Crystal & Space group & Method & Result \\
\hline
cobalt gallium arsenide (Co$_2$GaAs) & P$\bar{6}$m2, No. 187 & DFT (r2SCAN) & mean atomic volume 13 Å³ per atom \\
CsAs$_2$Cl$_7$ & Pnma, No. 62 & DFT (r2SCAN) & G-modulus 4 GPa; Young's modulus E 9 GPa \\